Calculations on RbLiWO4 (space group I-4) (-2.4% uniaxial strain along [001]) with hybrid DFT (HSE06) yield a length of lattice vector a of 5.824 Å, a c lattice constant of 7.833 Å, a density ρ of 4.253 g/cm^3, a ⟨d_NN⟩ of 1.969 Å, a minimum first-shell coordination distance d_min of Rb of 2.997 Å and a maximum distance from Rb to its first-shell neighbors of 3.509 Å.
Calculations on Ca2MgTe3 (space group P-3m1) with DFT (r2SCAN) yield a length of lattice vector a of 4.406 Å, a c lattice constant of 10.83 Å, a density ρ of 4.443 g/cm^3 and a ⟨d_NN⟩ of 3.092 Å.
Calculations on Hf5Cd (space group P4/mmm) with DFT (r2SCAN) yield a length of lattice vector a of 3.152 Å, a c lattice constant of 13.29 Å, a density ρ of 12.64 g/cm^3, a ⟨d_NN⟩ of 3.122 Å and an average distance from Cd to its 12 nearest neighbors of 3.135 Å.
Calculations on Sc2TeSe (space group P6_3/mmc) with DFT (r2SCAN) yield a length of lattice vector a of 3.960 Å, a c lattice constant of 13.30 Å, a density ρ of 5.451 g/cm^3, a ⟨d_NN⟩ of 2.765 Å and a min. NN distance for Sc of 2.696 Å.